Calculated properties

Calculations on RbFe2F6 (rubidium iron fluoride) (Pnma) with r2SCAN+U yield a largest local spin moment inside an integration sphere of 4.06 μ_B, a mean spin splitting ⟨ΔE_s⟩ of the filled bands (topmost 1 eV) of 0.002 eV, a mean spin splitting ⟨ΔE_s⟩ of the empty bands (lowest 1 eV) of 0.001 eV and an altermagnetic stabilisation energy, min E_other − min E_AM of 0.2 meV per magnetic atom.
With r2SCAN+rVV10, we obtain for Y2In3PuTe6 (yttrium indium plutonium telluride) (C2/m) a largest local spin moment inside an integration sphere of 5.04 μ_B.
Calculations on Rb3NaNp2Te6 (C2/m) with r2SCAN+rVV10 yield a largest local spin moment inside an integration sphere of 3.29 μ_B.
With r2SCAN+U, we obtain for CrSnVO6 (chromium tin vanadium oxide) (P4_2nm) a largest local spin moment inside an integration sphere of 2.36 μ_B and an altermagnetic stabilisation energy, min E_other − min E_AM of -7.3 meV per magnetic atom.
Calculations on Sr3Co3N5 (strontium cobalt nitride) (P-1) with r2SCAN yield a largest local spin moment inside an integration sphere of 2.11 μ_B.
Calculations on CuRuF7 (copper ruthenium fluoride) (Imma) with r2SCAN+U yield a largest local spin moment inside an integration sphere of 1.57 μ_B, a mean spin splitting ⟨ΔE_s⟩ of the filled bands (topmost 1 eV) of 0.053 eV, a mean spin splitting ⟨ΔE_s⟩ of the empty bands (lowest 1 eV) of 0.016 eV and an altermagnetic stabilisation energy, min E_other − min E_AM of 0.4 meV per magnetic atom.
Calculations on CrSO4·3H2O (Cc) with r2SCAN+U yield a largest local spin moment inside an integration sphere of 3.15 μ_B and an altermagnetic stabilisation energy, min E_other − min E_AM of -1.4 meV per magnetic atom.
With r2SCAN+rVV10, we obtain for In2CrZr2Se6 (indium chromium zirconium selenide) (C2/m) a largest local spin moment inside an integration sphere of 3.39 μ_B.